HfSSe [P3m1], +1.5% uniaxial strain along [1-100]
functional: PBE+D3(BJ)
average Poisson strain: -0.260 %

CGeTi2 MAX phase [No. 194], uniaxial strain ∥ [0001]: +1%
functional: DFT (r2SCAN)
average Poisson strain: -0.257 %

10H-ZnS [P63mc], -3% uniaxial strain along [1-100]
functional: DFT (PBEsol)
average Poisson strain: 0.944 %

GeLi8O6 [No. 185], uniaxial strain ∥ [1-100]: +4.5%
functional: DFT-LDA
average Poisson strain: -1.074 %

chromium manganese iron boride (Cr4MnFeB4) [No. 83], uniaxial strain ∥ [001]: -0.75%
functional: DFT (PBEsol)
average Poisson strain: 0.213 %

lanthanum silver oxide (LaAgO2) [No. 166], uniaxial strain ∥ [0001]: +2%
functional: DFT (PBEsol)
average Poisson strain: -0.644 %

tin carbide (SnC) [No. 186], uniaxial strain ∥ [1-100]: -3%
functional: DFT (PBEsol)
average Poisson strain: 0.680 %

TaNbVN3 [P3m1], +2% uniaxial strain along [1-100]
functional: DFT-LDA
average Poisson strain: -0.414 %

niobium molybdenum telluride (NbMoTe4) [No. 187], uniaxial strain ∥ [11-20]: -4.5%
functional: rVV10
average Poisson strain: 1.927 %

hexagonal CsMgCl3 [P63/mmc], +0.75% uniaxial strain along [0001]
functional: DFT (PBE)
average Poisson strain: -0.086 %

C7Si6Ti [No. 160], uniaxial strain ∥ [0001]: -1.5%
functional: DFT (PBEsol)
average Poisson strain: 0.211 %

MoSi4C5 [P3m1], +3% uniaxial strain along [0001]
functional: DFT (PBEsol)
average Poisson strain: -0.441 %